DFT results

compound; system; theory; remark; result
a-InGaZnO4 cooled at a rate of 270 × 10¹² K/s; "O atom (bonded to 3 In and 1 Zn; to 4 In and 1 Zn without the defect; 3.03 Å from the defect) at an O vacancy holding one H (charge -1; as H on metal; the missing O was bonded to 1 In and 3 Zn; nearest metals In at 1.6 Å, In at 1.8 Å, Zn at 2.0 Å, Zn at 3.6 Å and In at 3.9 Å)"; DFT-r2SCAN; "such values missed their lab check; a learned potential made the glass; metals trap two of the electrons, and in HSE06 such forms are almost never as stable as charge +1; includes a lasting rearrangement of the glass"; "C_Q(¹⁷O) 3.95 MHz; electric field gradient asymmetry parameter 0.78"
amorphous In-Ga-Zn oxide (In:Ga:Zn = 2:1:1); "O atom (bonded to 3 In and 1 Zn; 2.85 Å from the defect) at an O vacancy holding one H (charge +1; as H on metal; the missing O was bonded to 3 In and 1 Zn; nearest metals In at 1.9 Å, In at 2.2 Å, In at 2.3 Å, Ga at 3.5 Å and Zn at 3.5 Å)"; LAK on r²SCAN geometries; "such values missed their lab check; a learned potential made the glass; includes a lasting rearrangement of the glass"; C_Q(¹⁷O) -2.40 MHz
gallium zinc oxide (amorphous, 2 Ga per 1 Zn); O atom (bonded to 1 Ga and 2 Zn at 1.85 to 1.92 Å), melt-quench model no. 1, without defects; r²SCAN with semicore states; "such values missed their lab check; a learned potential made the glass"; C_Q(¹⁷O) 4.59 MHz
a-In–Ga–Zn–O with cation ratio In:Ga:Zn = 2:1:2; "O atom (bonded to 2 In, 1 Ga and 1 Zn; 2.86 Å from the defect) at interstitial H (charge -1; as a hydroxyl; nearest metals Ga at 2.5 Å, Ga at 2.6 Å, Zn at 2.7 Å, Zn at 2.7 Å and Zn at 3.0 Å)"; LAK on r²SCAN geometries; "such values missed their lab check; a learned potential made the glass; it may ionize in a larger cell; metals trap two of the electrons, and in HSE06 such forms are almost never as stable as charge +1; includes a lasting rearrangement of the glass"; C_Q(¹⁷O) -1.68 MHz
a-In–Ga–Zn–O with cation ratio In:Ga:Zn = 3:1:2; "O atom (bonded to 3 In and 1 Zn; 2.47 Å from the defect) at interstitial H (charge -1; as H on metal; nearest metals Ga at 1.7 Å, In at 1.9 Å, Zn at 2.2 Å, Ga at 3.0 Å and In at 3.4 Å)"; DFT-r2SCAN; "such values missed their lab check; a learned potential made the glass; the structure isn't a minimum in HSE06; usually not the lowest form at this charge"; "C_Q(¹⁷O) -1.31 MHz; electric field gradient asymmetry parameter 0.44"
indium zinc oxide (amorphous, 1 In per 3 Zn); "O atom (bonded to 1 In and 3 Zn; 2.88 Å from the defect) at an O vacancy holding one H (charge -1; as H on metal; the missing O was bonded to 1 In and 3 Zn; nearest metals Zn at 2.0 Å, Zn at 2.1 Å, Zn at 2.4 Å, In at 2.5 Å and Zn at 3.1 Å)"; DFT-r2SCAN; "such values missed their lab check; a learned potential made the glass; it may ionize in a larger cell; metals trap two of the electrons, and in HSE06 such forms are almost never as stable as charge +1; includes a lasting rearrangement of the glass"; "C_Q(¹⁷O) -1.34 MHz; electric field gradient asymmetry parameter 0.21"
indium zinc oxide (amorphous, 5 In per 1 Zn); "O atom (bonded to 4 In; 2.70 Å from the defect) at an O vacancy holding one H (charge -1; as H on metal; the missing O was bonded to 3 In; nearest metals In at 1.9 Å, In at 2.0 Å, In at 2.4 Å, In at 2.7 Å and Zn at 4.0 Å)"; DFT-r2SCAN; "such values missed their lab check; a learned potential made the glass; the structure isn't a minimum in HSE06; it may ionize in a larger cell; metals trap two of the electrons, and in HSE06 such forms are almost never as stable as charge +1"; "C_Q(¹⁷O) -2.65 MHz; electric field gradient asymmetry parameter 0.69"
a-In–Ga–Zn–O with cation ratio In:Ga:Zn = 5:1:6; "O atom (bonded to 1 In and 3 Zn; 3.20 Å from the defect) at an O vacancy (charge +2; the missing O was bonded to 1 In, 1 Ga and 1 Zn; nearest metals Zn at 2.4 Å, Ga at 2.7 Å, In at 2.8 Å, Zn at 3.2 Å and Zn at 3.3 Å)"; LAK on r²SCAN geometries; "such values missed their lab check; a learned potential made the glass; the sign means little, as η is near 1"; C_Q(¹⁷O) -1.86 MHz
Ga2O3 with an amorphous structure; "O atom (bonded to 3 Ga; 3.21 Å from the defect) at interstitial H (charge -1; as a hydroxyl; nearest metals Ga at 2.5 Å, Ga at 2.5 Å, Ga at 2.8 Å, Ga at 3.0 Å and Ga at 3.0 Å)"; LAK on r²SCAN geometries; "such values missed their lab check; a learned potential made the glass; metals trap two of the electrons, and in HSE06 such forms are almost never as stable as charge +1; includes a lasting rearrangement of the glass"; C_Q(¹⁷O) 6.17 MHz
amorphous In-Ga-Zn oxide (In:Ga:Zn = 1:3:6); "O atom (of a hydroxyl; neighbours Zn at 2.02 Å (which has 4 O), In at 2.20 Å (6 O), In at 2.26 Å (6 O); H at 1.002 Å; 1.0 Å from the defect) at interstitial H (charge -1; as a hydroxyl; nearest metals Zn at 2.4 Å, Zn at 2.7 Å, In at 2.7 Å, In at 2.7 Å and In at 2.8 Å)"; HSE06 on r²SCAN geometries; "such values missed their lab check; a learned potential made the glass; metals trap two of the electrons, and in HSE06 such forms are almost never as stable as charge +1; includes a lasting rearrangement of the glass; the sign means little, as η is near 1"; "C_Q(¹⁷O) -4.14 MHz; electric field gradient asymmetry parameter 0.92"
a-In–Ga–Zn–O with cation ratio In:Ga:Zn = 1:1:2; O atom (bonded to 2 In and 2 Zn at 2.00 to 2.26 Å), melt-quench model no. 4, without defects; r²SCAN with semicore states; "such values missed their lab check; a learned potential made the glass"; C_Q(¹⁷O) 4.21 MHz
amorphous In2O3; O atom (bonded to 4 In at 2.18 to 2.33 Å) (the lower in coupling of 2 such), defect-free, quenched sample 1; LAK on r²SCAN geometries; "such values missed their lab check; a learned potential made the glass; the sign means little, as η is near 1"; C_Q(¹⁷O) -2.41 MHz